Simulation summary

When CoNi2Rh9 (P4/mmm) is calculated with r2SCAN meta-GGA, the net magnetization is 0.75 Bohr magnetons per atom.
We ran r2SCAN+rVV10 on Pt2PTe2 (P63/mmc) and found that its average Pt Bader charge is -0.31 e, its average P Bader charge is 0.01 e and its average Te Bader charge is 0.30 e.
We ran r2SCAN+rVV10 on Cs2KTlO3 (C2/m) and found that its electron band mass is 0.53 m_e.
When half-Heusler MnPtSn (F-43m) is calculated with r2SCAN meta-GGA, the elastic shear modulus is 30.6 GPa, the Young's modulus is 84.3 GPa, the Poisson ratio is 0.38, the ρ is 10.2 g/cm^3, the bulk modulus B is 115 GPa and the universal anisotropy index A^U is 0.07.
We ran r2SCAN shifted to the HSE06 gap on Sr2CmSbO6 (P21/c) and found that its refractive index (589 nm, nearly ⊥ ab plane) is 1.94, its refractive index at 589 nm for light polarized along b is 1.95 and its n(589 nm) at 9° from the a axis is 1.96.
We ran r2SCAN meta-GGA on the potassium silver plutonium sulfide K2Ag2PuS4 (C2/m) and found that its electron band mass is 7.10 m_e.
We ran r2SCAN+rVV10 on the potassium palladium arsenide K2PdAs2 (Cmcm) and found that its bulk modulus divided by modulus of rigidity is 1.87, its longitudinal sound velocity vL is 3.29 km s⁻¹, its shear-wave speed cs is 1.84 km s⁻¹, its mean sound speed is 2.05 km s⁻¹, its Debye temperature is 202 K and its amorphous limit of the lattice thermal conductivity is 0.43 W m-1 K-1.
When Sc3Ru3GeAs2 (P-62m) is calculated with r2SCAN meta-GGA, the Fermi-level DOS projected onto Sc 3d orbitals (per eV per Sc atom) is 0.15, the Fermi-level DOS projected onto Ru 4d orbitals (per eV per Ru atom) is 0.53, the Fermi-level DOS projected onto Ge 4s orbitals (per eV per Ge atom) is 0.028, the Fermi-level DOS projected onto Ge 4p orbitals (per eV per Ge atom) is 0.12, the Fermi-level DOS projected onto As 4s orbitals (per eV per As atom) is 0.004 and the Fermi-level DOS projected onto As 4p orbitals (per eV per As atom) is 0.063.
We ran r2SCAN meta-GGA on CoRuAl2 (Fm-3m) and found that its bulk modulus B is 184 GPa.
When LiFe2OF5 (Pc) is calculated with r2SCAN+U, the E_hull is 29 meV/atom and the ρ is 3.88 g/cm^3.
We ran r2SCAN+rVV10 on the 121Sb Mössbauer spectrum of Sr2Au2SbAs (P-6m2) and found that its Sb isomer shift relative to InSb is 1.64 mm/s, its nuclear quadrupole coupling constant of antimony is 7.66 mm/s, its principal component of the electric field gradient at the antimony site is -17.5 ×10²¹ V/m² and its quadrupole asymmetry parameter for antimony is 0.00.
We ran r2SCAN meta-GGA on intermetallic ZrTaNi (Fmmm) and found that its calculated bandgap is 0.00 eV.
We ran r2SCAN meta-GGA on intermetallic NiCu3 (Cmmm) and found that its g(EF) is 0.47 per eV per atom.
We ran r2SCAN+rVV10 on the bismuth indium sulfide BiInS3 (Ama2) (remark: elastically unstable) and found that its elastic modulus c11 is 116 GPa, its elastic modulus c12 is 21.1 GPa, its elastic modulus c13 is 28.3 GPa, its elastic modulus c22 is 36.7 GPa, its elastic modulus c23 is 8.8 GPa and its elastic modulus c33 is 78.9 GPa.
We ran r2SCAN meta-GGA on Ca4SiN4 (P-1) and found that its electron DOS effective mass is 0.49 m_e, its conduction-band effective DOS at 300 K is 8.6e+18 per cm³, its energy separation to the next conduction band is 0.54 eV, its valence-band hole effective mass is 1.9 m_e, its density-of-states mass md* for holes is 4.1 m_e and its VB effective density of states at 300 K is 2.1e+20 per cm³.
We ran r2SCAN+rVV10 on the magnesium lead arsenide MgPb2As2 (Cmc21) and found that its Pb 6s orbital occupancy per atom is 1.8, its occupied Pb 6s band center relative to the valence band maximum is -8.15 eV, its Pb 6p orbital occupancy per atom is 2.0, its As 4s orbital occupancy per atom is 1.7, its occupied As 4s band center relative to the valence band maximum is -10.54 eV and its As 4p orbital occupancy per atom is 4.1.